orthorhombic DyNiIn$_2$ (#63) by HSE06 => near-Fermi-level density of states (DOS, window half-width ≈ 0.2 eV) 0.361 states/eV per atom, electron spin polarization in an energy window around E$_F$ -11.13 %, largest local spin magnetic moment μ$_{spin}$ 5.102 Bohr magnetons
Ca2Ni3CuSi2 (P3m1) by PBEsol => E$_{form}$ -0.51 eV atom⁻¹
AgNiS2 (P63/mmc), (11-20) surface, 6.6 Å film by MACE-MPA-0 (machine-learned potential) => surface energy γ 0.43 J m⁻²
tetragonal BaMg$_2$AgSi (#107), (100)-oriented surface, 4.5 Å film by HSEsol (remark: doubtful: it includes the strain energy of another functional's geometry) => surface energy γ 0.79 J m⁻²
monoclinic ZrTeS$_2$ (#6) by LDA => E$_{form}$ -1.19 eV atom⁻¹
cubic AlB$_3$N$_4$ (#215), neutral boron vacancy (V$_{B}$), 32-atom cell, from the pure elements by MACE-MPA-0 (machine-learned potential) => E$_{form}$ 3.78 eV
monoclinic YFeF$_6$ (#12) by LDA => largest local spin magnetic moment μ$_{spin}$ 4.283 Bohr magnetons
tetragonal In$_2$GaAlN$_4$ (#111), neutral aluminum antisite on the indium site (Al$_{In}$), 32-atom cell by r2SCAN => average outward relaxation of the first-neighbor shell around the defect -0.207 angstrom, largest displacement magnitude among host-lattice atoms 0.207 angstrom
monoclinic Ti$_8$Al$_4$C$_3$N (#10), neutral aluminum vacancy (V$_{Al}$) (site 2 of 2), 32-atom cell, from the pure elements by SCAN+rVV10 (remark: doubtful: it includes the strain energy of another functional's geometry) => E$_{form}$ 3.42 eV
monoclinic Cu$_2$Al$_2$S$_3$Te (#5) by PBEsol => bulk modulus K 80 GPa
L12 Ag$_3$In, nickel substituting for silver (Ni$_{Ag}$), 1 in 24 by r2SCAN+rVV10 (remark: doubtful) => near-Fermi-level density of states (DOS, window half-width ≈ 0.4 eV) 0.325 states/eV per atom
Cu2HgSnTe4 (I-42m, no. 121), Be_Cu, 1 in 8 by HSE06 (remark: doubtful: it includes the strain energy of another functional's geometry) => energy of substitution 0.50 eV
tetragonal SrRh$_2$Al$_2$ (#129), (100)-oriented surface, 8.6 Å film by r2SCAN => electron work function 3.66 eV
Hf2Co12Si7 (P-6), Pt substituting for Co (4-fold site), 1 in 24 by OFR2 => calculated energy separation between the highest filled and lowest empty states 0.000 eV
tetragonal Ca$_2$Mg$_5$Y (#139), neutral calcium vacancy (V$_{Ca}$), 32-atom cell by r2SCAN => average outward relaxation of the first-neighbor shell around the defect -0.152 angstrom, largest displacement magnitude among host-lattice atoms 0.454 angstrom
delafossite AgInO2 (R-3m), Te substituting for Ag, 14.3% Te by HSE12s => total spin magnetic moment of the cell 1 Bohr magnetons, largest local spin magnetic moment μ$_{spin}$ 0.210 Bohr magnetons
orthorhombic TaMoS$_3$Te (#44) by r2SCAN => near-Fermi-level density of states (DOS, window half-width ≈ 0.4 eV) 0.304 states/eV per atom
orthorhombic CaYAuSeTe$_2$ (#63), mercury substituting for gold (Hg$_{Au}$), 1 in 6 by PET-OMat-S (machine-learned potential) => energy of substitution 0.88 eV
tetragonal V$_2$Cr$_3$ (#139), neutral chromium vacancy (Vac$_{Cr}$) (14-fold site), 25-atom cell, V-rich by SCAN (remark: doubtful: it includes the strain energy of another functional's geometry) => E$_{form}$ 3.38 eV
Ba2ThAg2Se5 (C2/m) by HSE03 => calculated minimum vertical band gap 1.922 eV
CaS$_2$O$_6$, 2D sheet by MS1 => VBM depth below vacuum 8.55 eV
orthorhombic Sc$_2$Ga$_3$AlN$_6$ (#65) by r2SCAN+rVV10 (remark: doubtful: it includes the strain energy of another functional's geometry) => E$_{form}$ -1.06 eV atom⁻¹
monoclinic AgCuSnTe$_3$ (#11), neutral copper antisite on the tellurium site (Cu$_{Te}$) (next to 3 Ag, 2 Sn and 1 Te), 24-atom cell by HISS (remark: doubtful: the cells may differ in a second way, such as a distortion that only some of them made, so their differences needn't come from the stated change) => near-Fermi-level density of states (DOS, window half-width ≈ 0.4 eV) 0.332 states/eV per atom
V3Co7 (C2/m), (100) surface, 18.6 Å film by PBEsol (remark: doubtful: the cells may be in different spin or electronic states, so their differences needn't come from the stated change) => surface energy γ 3.06 J m⁻²